crystal	space group	system	experimental value	functional	remark	result
(11-20)-oriented Si2CGe surface	R3m, no. 160	8.3 Å thick film	-	LDA	doubtful: the cell, or its vacuum, may be too small for this result	surface energy 0.73 J/m2
(0001)-oriented α-quartz SiO2 surface	-	7.3 Å thick film	SiO2 (amorphous): ionisation energy = 9.4 eV	PW91	-	ionization energy 8.55 eV
MoRu	P-6m2, no. 187	-	-	GGA-PBEsol	-	volume 14.3 Å³/atom
periclase (MgO)	-	neutral Mg monovacancy (V_{Mg}), 32 atoms per supercell	-	r²SCAN	-	net spin moment of the cell 2 μB; largest spin moment on one atom 0.179 μB